Computed values

alpha-Al2O3, point defect Ni_i, charge +1, spin 1/2, about Ci symmetry, nucleus: Al with 6 O at 1.84 to 2.01 Å and 1 Ni at 2.18 Å, 2.18 Å from the atom with the most spin, mean of 2 alike by PBEsol on HSE06 geometries → ²⁷Al quadrupolar coupling constant -5.30 MHz, spin density integrated over the atom's Voronoi cell -0.006 electrons